First-principles data

Compound & System & Method & Remark & Result \\
\hline
reaction RuCp2* → Ru(Cp)* + (Cp)* on Ru(0001) precovered with 10.1 H per nm² & A = 1.59 nm² & harmonic transition-state theory on r2SCAN+rVV10//rev-vdW-DF2 & the same calculation in rev-vdW-DF2 missed its lab check on clean surfaces' barriers; the search may have missed a lower arrangement of the layer; DFT didn't follow the whole path; may be too fast, as any rise to the separated fragments isn't counted & log10 k_fwd (s⁻¹) at 200 °C -1.6; log10 k_fwd (s⁻¹) at 300 °C 0.8; log10 k_fwd (s⁻¹) at 400 °C 2.5; base-10 logarithm of the reaction probability per incident gas molecule at 300 °C, if not blocked by the layer -5.1 \\
a-HfO₂ slab with 6.7 surface OH per nm² & HfCl4 adsorbed on a full inhibitor layer of iodoethane (bound by EtI → C2H5* + I*; 1.7 per nm²), supercell area of 1.19 nm² & transition-state theory on ωB97M-V//r2SCAN+rVV10 & not checked against measurements; one patch of a glass that a learned potential made; with estimated vibrations & Arrhenius desorption activation energy of the intact molecule at 250 °C 1.89 eV; log10[k_des,mol (s⁻¹)] at 150 °C -4.3; log10[k_des,mol (s⁻¹)] at 250 °C 0.0; log10[k_des,mol (s⁻¹)] at 350 °C 2.9 \\